Simulation summary

When O5 Si1 Zn2 (space group No. 44) is calculated with a photodiode's simulation (drift-diffusion, with HSE06's gap and AMSET on r2SCAN's bands), the quantum efficiency under 248 nm illumination is 93 %.

When Sr-hardystonite (distrontium zinc disilicate) is calculated with a photodiode's simulation (drift-diffusion, with HSE06's gap and AMSET on r2SCAN's bands), the quantum efficiency under 248 nm illumination is 0.00 %.

We ran a photodiode's simulation (drift-diffusion, with HSE06's gap and AMSET on r2SCAN's bands) on Na2ZnO2 (space group P21/c) and found that its quantum efficiency under 248 nm illumination is 100 %.

When Mg2 O8 Te3 (space group No. 15) (wavelength: 248, thickness: 2000, diameter: 80, bias: 5, gap: HSE06, bands: semilocal, shift: 0.3) is calculated with a photodiode's simulation (drift-diffusion from r2SCAN and HSE06, with an input set by hand) (remark: with an input set by hand), the quantum efficiency under 248 nm illumination is 0.00 % and the bandwidth-efficiency product (BEP) is 0.00 GHz.